Computed values

Within r2SCAN-D4/SMD//B3LYP-D4, HF-induced scission of the Si–O linkage of SiH<sub>3</sub>-OH in the aqueous phase (3 additional explicit water molecules, 1 M etchant, associative mechanism) (remark: this method missed its lab check; in ωB97M-V/SMD it lies below a neighboring minimum, so is no barrier from that side) is found to have a Gibbs energy of the first transition state relative to the separated reactants (Si-F forms and 2 H transfers, 25 °C) of 44.0 kJ/mol and a Gibbs energy of the second transition state relative to the separated reactants (2 H transfers, 25 °C) of 41.7 kJ/mol.
Within r2SCAN ΔSCF, an O atom (bonded to 2 Ta at 2.16 to 2.23 Å and 2 Hf at 2.22 to 2.31 Å; 1.8 Å from the defect's centre; 1.9 Å into the amorphous HfO2 from the electrode's outer plane) at an O vacancy (2.0 Å into the amorphous HfO2 from the electrode's outer plane) in a stack of amorphous HfO<sub>2</sub> layer between (001)-oriented TaN electrodes with an additional 4.8 oxygen atoms per square nanometre (remark: atoms' shifts narrowly missed their lab check; one small model of the interface; the stack has a lower, rebuilt form; includes a wider rearrangement of the stack; atoms move off their sites; a lower structure may be missing) is found to have a core-level O 1s binding-energy shift (relative to the same atom without the defect) of 0.09 eV.